orthorhombic Mo3TaW5 (Imm2, orthorhombic) was studied in PBEsol, where its V/N equals 16 A^3/atom. Molybdenum at the magnesium position (Mo_Mg) (4-fold site) in trigonal Nb6Mg3O11 (P-3m1, trigonal) (1 in 6) was studied in r2SCAN (remark: doubtful: the moment doesn't fit the electron count, so bands are partly filled on this k-mesh), where its computed ε(lowest unoccupied) − ε(highest occupied) equals 0.000 eV. orthorhombic Al2Ga6PNAs6 (Amm2, orthorhombic) was studied in GFN1-xTB (tight binding), where its V/N equals 22 A^3/atom. monoclinic Hg5MgSeTe5 (Cm, monoclinic) was studied in LDA (remark: doubtful: it includes the strain energy of another functional's geometry), where its ΔE_f equals -0.3 eV atom⁻¹.